{"formula": "stibnite diantimony trisulfide", "sg": "Pnma", "case": "H-for-S substitution, 4c site, 3-fold coordinated by antimony, average site–Sb distance 2.75 Å", "xc": "r2SCAN+rVV10", "hydrogen Bader net charge at a total defect charge of +1 [e]": -0.35, "hydrogen Bader net charge at a total defect charge of -1 [e]": -0.36}